Computed values

1. triclinic LiCdBO3 (001) [P-1, #2], 5.5 Å film: HISS+SOC ionization energy 7.49 eV
2. tetragonal LaPtAs (110) [I41md, #109], 5.9 Å film: WC ionization energy 3.53 eV
3. LaSe2 [P21/c], (001) surface, 16.8 Å film: LDA ionization energy 4.82 eV
4. tetragonal Cs4TlCl5 (110) [I4, #79], 22.7 Å film: HSE06 ionization energy 5.64 eV
5. rhombohedral YScCSe (11-20) [R3m, #160], 5.4 Å film: HSE06 ionization energy 3.93 eV
6. rhombohedral CaHgBr2 (11-20) [R-3m, #166], 8.3 Å film: HISS ionization energy 5.67 eV
7. tetragonal Pb5S4Se (001) [I4/m, #87], 11.9 Å film: r2SCAN ionization energy 4.64 eV
8. monoclinic ThZrTiO6 (010) [Cm, #8], 3.9 Å film: r2SCAN ionization energy 6.99 eV
9. YI3, neutral missing yttrium atom in a sheet, 32-atom cell: r2SCAN (remark: doubtful) ionization energy 6.09 eV
10. monoclinic RbNaMgO2 (001) [C2/c, #15], 4.6 Å film: HLE16 ionization energy 3.75 eV
11. tetragonal Cu2O (101) [P43212, #96], 7.0 Å film: vdW-DF2 (remark: doubtful: the cells may differ in a second way, such as a distortion that only some of them made, so their differences needn't come from the stated change) ionization energy 5.43 eV; vs experiment: Cu2O (Pn-3m): ionisation energy = 5.15 eV (photoemission threshold)
12. LiH2N, ultrathin sheet: HSE06 ionization energy 5.24 eV
13. tetragonal GaAs (100) [P42/mnm, #136], 17.3 Å film: r2SCAN ionization energy 5.28 eV; vs experiment: GaAs (F-43m): ionisation energy = 5.4 eV (single crystal, (100) face, 298 K, photoemission yield spectroscopy)
14. triclinic CdGe2O5 (010) [P-1, #2], 9.9 Å film: HSE06 ionization energy 7.82 eV
15. Sc2S3, ultrathin sheet: r2SCAN ionization energy 7.38 eV
16. rhombohedral CaHgO2 (11-20) [R-3m, #166], 7.1 Å film: MVS ionization energy 5.09 eV